Calculated properties

HSE06 gives the neutral Va_Zr defect (6-fold site) in Au1 N3 Zr4 (space group P63/mmc) (48-atom host supercell, chemical potentials taken from the elemental phases) (remark: doubtful: it includes the strain energy of another functional's geometry) a formation energy E_f of 3.80 eV.
PBEsol gives the Ge_Sb defect in a sheet of Sb1 Sc1 Se3 (1 of 4 replaced) a calculated largest energy gap near the Fermi level of 0.579 eV and a calculated E_gap (HOMO-LUMO) of 0.000 eV.
HISS predicts that the neutral Va_O defect (3-fold site) in Cs1 Fe1 Mo2 O8 (space group P-3m1) (supercell of 36 atoms) (remark: not the ground state) has a calculated E_gap (HOMO-LUMO) of 1.347 eV, a total spin moment m_s of the cell of 13 μB and a largest on-site spin moment of 4.241 μB.
PBEsol gives MgAg2Ga5 (space group Pbam) an electronic density of states near the Fermi level (within about 0.4 eV) of 0.344 states/eV per atom.
PBEsol gives a slab cut parallel to the (111) plane of Ga1 Ti3 (approximately 9 Å thick, with Au on the outermost Ga sites) a work function φ of 4.37 eV.
SG4 predicts that a slab cut parallel to the (001) plane of Mg1 Se3 Y2 (roughly 9 angstroms thick, using the ordered phase's crystallographic axes, outermost yttrium atoms replaced by lutetium) has a work function φ of 2.33 eV.
mBEEF predicts that Nb substituting for Ta in TiTaMo2 (space group P4/mmm) (1 in 8) has an electronic density of states near the Fermi level (within about 0.4 eV) of 1.181 states/eV per atom.
r2SCAN predicts that the neutral Va_Ta defect (site 1 of 4) in C3 Mo1 Nb1 Ta4 (space group P3m1) (36-atom host supercell, chemical potentials taken from the elemental phases) has a formation energy E_f of 5.09 eV.